First-principles data

[r2SCAN] Zn2Sn2As3N in C2, no. 5: density = 5.81 g/cm^3, formation energy with respect to competing phases = 92 meV per atom, cohesive energy = 2.98 eV atom⁻¹, N(E_F) = 0.00 per eV per atom
[r2SCAN+rVV10] orthorhombic BaAg2 (011) with a cubic Cr (110) overlayer: work per unit area to separate the interface into two free surfaces = 1.98 J m⁻², minimum distance across the interface d_min = 2.59 Å, ΔΦ (Cr relative to BaAg2) = 2.62 eV
[r2SCAN+rVV10 with HSE06 band edges] Na (110)/Mg-terminated KMgF3 (001) stack: n-type barrier height = 2.35 eV
[r2SCAN+rVV10] orthorhombic SnS (100) with a monoclinic SrBi2O4 (100) overlayer: work per unit area to separate the interface into two free surfaces = 0.321 J m⁻², minimum distance across the interface d_min = 3.57 Å, interface dipole potential = -0.259 eV
[r2SCAN+rVV10 with HSE06 band edges] tetragonal MoSi2 (001)/hexagonal GaN (10-10) Schottky contact (remark: this method failed a lab check: a barrier's change between two metals on one substrate): n-type barrier height = 0.864 eV, p-type barrier height = 2.34 eV
[r2SCAN+rVV10 with HSE06 band edges] 1L Sb2Te3 contacted by Ga (010) (remark: this method failed a lab check: a barrier's change between two contacts, against spectra): n-type barrier height = -0.182 eV, p-type barrier height = 0.916 eV
[r2SCAN] Mg5Ta3N8 in R-3m, no. 166: magnetic moment per atom = 0.00 Bohr magnetons per atom
[r2SCAN+rVV10 with HSE06 band edges] orthorhombic SrSn (010)/rhombohedral InSe (0001) Schottky contact (remark: this method failed a lab check: a barrier's change between two metals on one substrate): n-type barrier height = -0.530 eV, p-type barrier height = 1.65 eV
[r2SCAN+rVV10] Sn(100) on TiO2(110) (brookite structure): interlayer distance at the interface = 2.35 Å
[r2SCAN+rVV10] monolayer ZrS2 on Y(0001) (remark: the sheet didn't stay whole): energy per unit area to separate the interface into unrelaxed slabs = 3.21 J m⁻², equilibrium interlayer distance d_eq = 1.68 Å, work function Φ of the contact = 3.32 eV, sheet-induced vacuum level shift = 2.15 eV
[r2SCAN+rVV10] hexagonal WSe2 (0001) with an orthorhombic TaVO5 (101) overlayer: work per unit area to separate the interface into two free surfaces = 0.167 J m⁻², minimum distance across the interface d_min = 2.91 Å, interface dipole potential = 1.32 eV
[r2SCAN+rVV10] tetragonal Mo2B (001) with a cubic Li (100) overlayer: work per unit area to separate the interface into two free surfaces = 2.25 J m⁻², minimum distance across the interface d_min = 2.34 Å, ΔΦ (Li relative to Mo2B) = -2.11 eV